First-principles data

Formula; Case; Method; Remark; Result
H-passivated Si(111) with a single H on every outermost Si atom; reaction Si-H* + ZrCl4 → Si-ZrCl3* + HCl (ligand exchange on a hydrogen-ended surface), simulation cell of area 1.15 nm²; HSE06-D3(BJ)//r2SCAN+rVV10; not checked against measurements; "activation energy from the adsorbed state 1.90 eV; ΔE_TS (vs. separated reactants) 1.31 eV; reverse activation barrier E_a,r with respect to the adsorbed products 0.36 eV; overall energy barrier including desorption (largest rise from any state to a subsequent one) 1.90 eV"
amorphous Si3N4 with 4.3 NH2 and 4.3 NH per nm², carrying the product of Ru(tmm)(CO)3 → Ru(tmm)(CO)2* + CO; reaction Ru(tmm)(CO)2* + H2 → Ru(tmm)(CO)2(H2) (which leaves the surface), 1.16 nm² cell; r2SCAN+rVV10; "not checked against measurements; a higher saddle may lie on the way; its edge-sharing tetrahedra may be unusually reactive; one patch of a glass that a learned potential made; the slab has a lower form"; "activation barrier from the adsorbed state 0.99 eV; saddle-point energy relative to the isolated reactants 0.90 eV"
α-cristobalite SiO2(101) with 4.9 single silanols per nm²; "etch step (*CH2)2(*O)SiF + HF(g) → (*CH2)2SiF2 + *OH (HF breaking the Si-O back bond; CH2 in place of two of the site's O neighbours), 1.63 nm² cell"; HSE06-D3(BJ)//r2SCAN+rVV10 with a CCSD(T) cluster correction; r2SCAN+rVV10 missed its lab check on barriers; "activation energy from the adsorbed state 1.97 eV; ΔE_TS vs. isolated reactants 1.36 eV; back-reaction barrier 1.40 eV"
otherwise clean Si(001)-2×1, with its top layer of Ge; "reaction AsH* → As* + H* (decomposition of an adsorbed fragment; the group's H moves to a surface Ge atom that is two bonds from its site) bridging the two atoms of one dimer (Ge and Ge), simulation cell of area 2.36 nm²"; HSE06-D3(BJ)//r2SCAN+rVV10; r2SCAN+rVV10 missed its lab check on barriers; "activation energy E_a 1.31 eV; energy barrier in the reverse direction 1.02 eV"
bare Ru(0001); reaction RuCp2 → Ru(C5H5)* + C5H5* (dissociative adsorption), 1.01 nm² cell; r2SCAN+rVV10; "this method missed its lab check on barriers; a higher saddle may lie on the way; crowded by its periodic images; the saddle covers only a later part of the step; the saddle may be that of another motion"; "activation energy from the start of the reaction path 0.12 eV; energy of the transition state above the separated reactants -2.63 eV; reverse barrier height E_b,rev 0.75 eV"
a-TiO2 surface terminated by OH (4.1 nm⁻²), with Ru(PhEt)(Et-chd) anchored through Ru to the O of a surface O-H group whose H has moved to the Et-chd ligand; reaction Ru(PhEt)(Et-chd·H)* + H2 → RuH(PhEt)* + Et-chd·H2, supercell area of 1.46 nm²; HSE06-D3(BJ)//r2SCAN+rVV10; "not checked against measurements; a higher saddle may lie on the way; a lower path may exist; one patch of a glass that a learned potential made; the precursor's own reaction is doubtful; the saddle may be that of another motion"; "activation barrier from the adsorbed state 1.23 eV; saddle-point energy relative to the isolated reactants 1.11 eV"
amorphous Si-O-C network in which 9% of the atoms are C and none are H (model stoichiometry Si42C10O64); reaction Si-O + NH3 → Si-NH2 + H-O of one molecule with one Si-O bond, for the bond with the lowest-lying transition state identified; r2SCAN+rVV10; "barely checked against measurements; the glass is a bond-switching model; probably about 0.2 eV too low, to judge by coupled cluster on molecules; includes the molecule's move from another atom, where it may react more easily"; E_TS − E(lowest state of the molecule beside the bond) 0.74 eV
Ge(111):H with one H bonded to each outermost Ge; reaction Ge-H* + HfCl4 → Ge-HfCl3* + HCl (ligand exchange on a hydrogen-ended surface), surface supercell of 1.25 nm²; RPBE//r2SCAN+rVV10; not checked against measurements; "activation energy from the adsorbed state 1.86 eV; energy of the transition state above the separated reactants 2.25 eV; E_b,rev referenced to the adsorbed products 0.35 eV; overall energy barrier including desorption (largest rise from any state to a later one) 2.25 eV"